First-principles data

[HSE06 hybrid DFT] Sc₂Au₃In [P-3m1], neutral scandium-on-indium antisite (Sc(In)), 36-atom cell: electronic DOS in a window of about ±0.4 eV centered on the Fermi energy = 0.411 states/eV per atom
[HSE06 hybrid DFT] Zr₅AlSb₃ [P6₃/mcm], mercury dopant on an aluminum site (Hg(Al)), 1 in 4: electronic DOS in a window of about ±0.4 eV centered on the Fermi energy = 0.380 states/eV per atom
[HSE06 hybrid DFT] ZrNbFe₂As₂ [Pmn2₁]: electronic DOS in a window of about ±0.4 eV centered on the Fermi energy = 0.442 states/eV per atom
[vdW-DF2] Ni2CuAl3 [P21/m], neutral Al-on-Ni antisite (site 1 of 2), 24-atom cell: electronic DOS in a window of about ±0.4 eV centered on the Fermi energy = 0.247 states/eV per atom
[mBEEF] Mo₆SnSe₈ Chevrel phase, antimony dopant on a tin site (Sb(Sn)), 1 in 4: electronic DOS in a window of about ±0.4 eV centered on the Fermi energy = 0.434 states/eV per atom
[GGA-PBEsol] Sc2GeTe [P63/mmc], Sb substituting for Ge, 1 in 8: electronic DOS in a window of about ±0.4 eV centered on the Fermi energy = 0.318 states/eV per atom
[HISS] Sc6BiO12 [R-3]: electronic DOS in a window of about ±0.4 eV centered on the Fermi energy = 0.432 states/eV per atom
[BEEF-vdW] ordered Sn₀.₃Ge₀.₇ [I-4m2]: electronic DOS in a window of about ±0.4 eV centered on the Fermi energy = 0.108 states/eV per atom
[GGA-PBEsol] Mg₂Ga₅ [I4/mmm], neutral gallium monovacancy (V(Ga)) (8-fold site), 28-atom cell: electronic DOS in a window of about ±0.4 eV centered on the Fermi energy = 0.322 states/eV per atom
[GGA-PBEsol] IrRh3 [Pmmm], neutral Ir-on-Rh antisite (next to 2 Ir and 10 Rh), 32-atom cell: electronic DOS in a window of about ±0.4 eV centered on the Fermi energy = 1.196 states/eV per atom
[GGA-PBEsol] ZrRuAl [Cmcm]: electronic DOS in a window of about ±0.4 eV centered on the Fermi energy = 0.576 states/eV per atom
[HISS] MgIrRhAl [F-43m]: electronic DOS in a window of about ±0.4 eV centered on the Fermi energy = 0.218 states/eV per atom
[HSE12] NbSi [P2₁3], neutral hydrogen interstitial (Hᵢ), 32-atom cell: electronic DOS in a window of about ±0.4 eV centered on the Fermi energy = 0.269 states/eV per atom
[vdW-DF3-opt1] Sc₃Pd₂Ni [P4/mmm], neutral nickel monovacancy (V(Ni)), 24-atom cell: electronic DOS in a window of about ±0.4 eV centered on the Fermi energy = 0.755 states/eV per atom
[GGA-PBEsol] CaGa₄ [P-1], neutral gallium monovacancy (V(Ga)) (site 2 of 2), 25-atom cell: electronic DOS in a window of about ±0.4 eV centered on the Fermi energy = 0.318 states/eV per atom
[GGA-PBEsol] ZrNiCuAl [P-3m1], mercury dopant on an aluminum site (Hg(Al)) (next to 6 Ni), 1 in 8: electronic DOS in a window of about ±0.4 eV centered on the Fermi energy = 0.582 states/eV per atom